First-principles data

| crystal | system | theory | remark | ΔE_seg,FS from interstitial bulk W, minimum-energy site on either fracture surface, negative if bound [eV] |
|---|---|---|---|---|
| B at the Σ19 (116) symmetric tilt grain boundary about [11̄0] in bcc W | Γ = 1/0.62 atoms/nm² | r2SCAN | not checked against measurements | -3.98 |